Calculated properties

Calculations on O vacancy (V_O) diffusion in pyrochlore Mn2Sc2O7 (ion charge: -2, path: the easiest) with HSE06 on a learned potential's paths yield a migration energy barrier of 0.76 eV.

With HSE06, we obtain for S migration by the interstitial mechanism in InGaZnO4 in P2/m (ordered crystalline, charge +2) a migration barrier height along [0 1 0] of 1.52 eV.

With r²SCAN, we obtain for Pt interstitial migration in germanium (q=0) a migration energy for three-dimensional diffusion of 0.48 eV.

With r²SCAN, we obtain for Cr migration by the interstitial mechanism in C (diamond-cubic, charge 0) (remark: At the highest saddle the closed shell isn't the lowest electronic state) a migration energy for three-dimensional diffusion of 3.28 eV.

Calculations on O migration by the vacancy mechanism in TiO2 (rutile, charge +2) with RPA+ on r2SCAN's orbitals (remark: not checked against measurements) yield a migration barrier for the shortest hop (2.54 Å) of 0.84 eV.

With r2SCAN on a learned potential's paths, we obtain for Al interstitial migration in ordered Ga0.875Al0.125As in F-43m (ion charge: 3, path: the easiest) a migration energy barrier of 0.96 eV.

Calculations on In interstitial migration in zincblende boron nitride (q=+1) with HSE06 (remark: this method missed its lab check) yield a migration energy for three-dimensional diffusion of 6.43 eV.

With RPA+ on r2SCAN's orbitals, we obtain for Ru interstitial migration in gallium(III) arsenide (q=+2) (remark: At the highest saddle the closed shell isn't the lowest electronic state; If the spin changes on the way, to 2 unpaired electrons, the barrier in r2SCAN in the smaller cell could be as low as 1.29 eV; If the spin changes on the way, to 4 unpaired electrons, the barrier in r2SCAN in the smaller cell could be as low as 1.36 eV; r2SCAN's gap at that k-point is only 0.20 eV in one structure, and the RPA is unsure at small gaps) a migration energy for three-dimensional diffusion of 1.56 eV.